Computed values

1. bare Cu(111), reaction Ru(tmm)(CO)3 → Ru(CO)3* + tmm* (Ru(tmm)(CO)3 = tricarbonyl(trimethylenemethane)ruthenium) at a full inhibitor layer of isopropanol (bound by iPrOH → C3H7O* + ½ H2; 3.4 per nm²), less one molecule per cell,, 1.48 nm² cell: optB88-vdW//r²SCAN+rVV10 (remark: not checked against measurements; the inhibitors move aside, over an unknown barrier) reaction energy before product desorption, relative to the separated reactants -0.20 eV
2. clean W(110), reaction [C4H9S]* + WCl5 → Cl* + [C4H9S]WCl4 at a full inhibitor layer of butanethiol (bound by BuSH → C4H9S* + ½ H2; 6.1 per nm²), 1.48 nm² cell, gas at 10 Pa: transition-state theory on optB88-vdW//r²SCAN+rVV10 (remark: not checked against measurements; a higher saddle may lie on the way; an inhibitor lifts off the surface, over an unknown barrier; from a constrained structure, not a true saddle; includes a rearrangement of the surface; the adsorbed precursor is ionized, so this holds only at about one per cell; the top may be a constrained point on the way into the layer; with estimated vibrations) activation energy of the reaction from the adsorbed state, from the local Arrhenius slope at 400 °C 2.69 eV, base-10 logarithm of the unimolecular rate constant from the adsorbed state in s⁻¹ at 400 °C -7.5
3. bare Ru(0001), reaction Hf(NMe2)4 → C8H23HfN4* + H* (by C-H scission; Hf(NMe2)4 = tetrakis(dimethylamido)hafnium) at a full inhibitor layer of octylphosphonic acid (bound by OctPO3H2 → PC8H18O3* + ½ H2; 5.7 per nm²), 1.57 nm² cell, gas at 10 Pa: transition-state theory on optB88-vdW//r²SCAN+rVV10 (remark: not checked against measurements; a structure isn't fully relaxed; a surface atom is drawn up, over an unknown barrier; from a constrained structure, not a true saddle; the final products' energy is unknown; with estimated vibrations) log10 of the net rate per site in s⁻¹ at 150 °C, for this reaction in the absence of competing ones -110.1, log10 of the net rate per site in s⁻¹ at 250 °C, for this reaction in the absence of competing ones -90.4, log10 of the net rate per site in s⁻¹ at 350 °C, for this reaction in the absence of competing ones -76.9
4. amorphous HfO<sub>2</sub> with 6.7 OH/nm² after O-H* + Ru(cymene)(chd) → O-Ru(cymene)(chd·H)*, reaction Ru(cymene)(chd·H)* + H2 → RuH(cymene)* + chd·H2, 1.19 nm² cell: HSE06-D3(BJ)//r²SCAN+rVV10 (remark: not checked against measurements; a lower path may exist; an unconfirmed saddle; one patch of a glass that a learned potential made) ΔE‡ (from the adsorbed state) 1.29 eV, apparent activation energy relative to the separated reactants 1.14 eV
5. amorphous MoO3 with 4.1 OH per nm² (a model of molybdenum's native oxide), reaction O-H* + Ru(cymene)(chd) → O-Ru(chd)(cymene·H)* (Ru(cymene)(chd) = (1,3-cyclohexadiene)(p-cymene)ruthenium), 1.46 nm² cell, gas at 10 Pa: transition-state theory on r²SCAN+rVV10 (remark: this method missed its lab check on sticking probabilities; a lower path may exist; a spin crossing wasn't calculated; a structure isn't fully relaxed; its electronic state is in doubt; one patch of a glass that a learned potential made; with estimated vibrations) log10 of the pre-exponential factor for the reaction from the adsorbed state in s⁻¹ at 250 °C 13.1, base-10 logarithm of the unimolecular rate constant from the adsorbed state in s⁻¹ at 250 °C -4.2
6. amorphous Al2O3 with 7.2 OH per nm², reaction C5H7O2* + H2O → Hacac + OH* at a full inhibitor layer of acetylacetone (enol) (bound by Hacac + OH* → C5H7O2* + H2O; 3.6 per nm²), 1.11 nm² cell: r²SCAN+rVV10 (remark: this method missed its lab check on layers' densities and losses; one patch of a glass that a learned potential made; the slab has a lower form) E(separated products) − E(separated reactants) 0.29 eV
7. NH-terminated TiN(111) (a full NH monolayer on the sites of the next N layer), reaction MoF6 → MoF5* + F*, 0.93 nm² cell, gas at 10 Pa: transition-state theory on rev-vdW-DF2//r²SCAN+rVV10 (remark: this method missed its lab check on sticking probabilities; a structure isn't fully relaxed) log10 of the rate constant of the reverse reaction in s⁻¹ at 250 °C 4.4
8. a-WO<sub>3</sub> with 4.1 OH/nm² (W native oxide model), reaction [C4H9O3P]H* + HfCl4 → [C4H9O3P]HfCl3* + HCl at a full inhibitor layer of butylphosphonic acid (bound by BuPO3H2 + OH* → PC4H10O3* + H2O; 1.4 per nm²), 1.46 nm² cell, gas at 10 Pa: transition-state theory on rev-vdW-DF2//r²SCAN+rVV10 (remark: not checked against measurements; an unconfirmed saddle; one patch of a glass that a learned potential made; with estimated vibrations) log10 of the net rate per site in s⁻¹ at 150 °C, for this reaction in the absence of competing ones 4.1, log10 of the net rate per site in s⁻¹ at 250 °C, for this reaction in the absence of competing ones 4.0, log10 of the net rate per site in s⁻¹ at 350 °C, for this reaction in the absence of competing ones 3.7
9. amorphous SiO<sub>2</sub> with 4.1 OH per 100 Å² of surface, H2O adsorbed on a full inhibitor layer of (dimethylamino)dimethyl(octyl)silane (bound by SiMe2(nOct)(NMe2) + H* → SiC10H23* + C2H7N; 2.8 per nm²), 1.45 nm² cell, gas at 10 Pa: transition-state theory on rev-vdW-DF2//r²SCAN+rVV10 (remark: r2SCAN+rVV10 missed its lab check on layers' densities and losses; one patch of a glass that a learned potential made; the reference surface relaxed to a lower form; the slab has a lower form) log₁₀ of the equilibrium fractional surface coverage of the undissociated molecule at 250 °C, reactions excluded -8.2
10. Si(100)-(2×1), with one NH2 and one H on each dimer, and every NH2 on the same side of the row, reaction N-H* + MoO2Cl2 → N-MoO2Cl* + HCl, 1.18 nm² cell, gas at 10 Pa: transition-state theory on r²SCAN+rVV10 (remark: this method missed its lab check on sticking probabilities) activation energy of the reaction from the adsorbed state, from the local Arrhenius slope at 250 °C 0.44 eV, log10 of the pre-exponential factor for the reaction from the adsorbed state in s⁻¹ at 250 °C 12.8, base-10 logarithm of the unimolecular rate constant from the adsorbed state in s⁻¹ at 250 °C 8.6, log10 of the reactive sticking probability at 250 °C -1.3
11. amorphous Si3N4 with 4.3 NH2 and 4.3 NH per nm², carrying the product of N-H* + MoCp2H2 → N-MoH2(C5H5)* + CpH, H2 adsorbed, 1.16 nm² cell: r²SCAN+rVV10 (remark: includes a rearrangement of the surface; one patch of a glass that a learned potential made; the slab has a lower form) nearest-neighbour distance from the molecule's H to surface Mo 1.82 Å, maximum H-H bond elongation in the molecule upon adsorption 19 %, sum of the Bader net atomic charges over the adsorbed molecule -0.14 e
12. clean Pt(111), HfCl4 adsorbed on a full inhibitor layer of butanal (bound by butanal → C4H7O* + ½ H2; 5.4 per nm²), less one molecule per cell,, 1.67 nm² cell: transition-state theory on r²SCAN+rVV10 (remark: not checked against measurements; the reference layer relaxed to a lower form; with estimated vibrations) Arrhenius activation energy for molecular desorption (250 °C) 1.33 eV, log₁₀ of the Arrhenius prefactor for desorption of the intact molecule, in s⁻¹, at 250 °C 17.2, log10(k<sub>des</sub>/s⁻¹) for molecular desorption at 150 °C 1.3, log10(k<sub>des</sub>/s⁻¹) for molecular desorption at 250 °C 4.3, log10(k<sub>des</sub>/s⁻¹) for molecular desorption at 350 °C 6.4
13. bare Rh(111), reaction MoO2Cl2 → MoOCl2* + O* at a full inhibitor layer of (dimethylamino)trimethylsilane (bound by SiMe3(NMe2) → SiC5H14N* + ½ H2; 2.0 per nm²), 0.99 nm² cell, gas at 10 Pa: transition-state theory on optB88-vdW//r²SCAN+rVV10 (remark: not checked against measurements; its electronic state is in doubt; r2SCAN+rVV10's magnetism here may be an artefact; the inhibitors move aside, over an unknown barrier; with estimated vibrations) base-10 logarithm of the unimolecular rate constant from the adsorbed state in s⁻¹ at 400 °C 3.0
14. clean Mo(110), reaction [C8H18O3P]* + Mo(CO)6 → [C8H18O3P]Mo(CO)5* + CO at a full inhibitor layer of octylphosphonic acid (bound by OctPO3H2 → PC8H18O3* + ½ H2; 5.9 per nm²), less one molecule per cell,, 1.54 nm² cell, gas at 10 Pa: transition-state theory on optB88-vdW//r²SCAN+rVV10 (remark: not checked against measurements; from a constrained structure, not a true saddle; the final products' energy is unknown; the reference layer relaxed to a lower form; with estimated vibrations) log10 of the net rate per site in s⁻¹ at 150 °C, for this reaction in the absence of competing ones -66.7, log10 of the net rate per site in s⁻¹ at 250 °C, for this reaction in the absence of competing ones -54.6, log10 of the net rate per site in s⁻¹ at 350 °C, for this reaction in the absence of competing ones -46.4
15. Si-OH/Ge-H-terminated Si<sub>0.5</sub>Ge<sub>0.5</sub>(100), every dimer having OH on its Si and H on its Ge, on alternate sides of the row, bis(ethylcyclopentadienyl)ruthenium adsorbed, 1.22 nm² cell, gas at 10 Pa: transition-state theory on r²SCAN+rVV10 (remark: not checked against measurements; one random arrangement of the alloy) log₁₀ of the equilibrium fractional surface coverage of the undissociated molecule at 250 °C, reactions excluded -4.9
16. wz-CoO(0001) with 5.7 bridging OH nm⁻², as a model of the native oxide on cobalt, Hf(NO3)4 adsorbed, 1.40 nm² cell, gas at 10 Pa: transition-state theory on r²SCAN+rVV10 (remark: not checked against measurements; includes a rearrangement of the surface; the adsorbed molecule has a nearly broken bond) log₁₀ of the equilibrium fractional surface coverage of the undissociated molecule at 250 °C, reactions excluded 0.0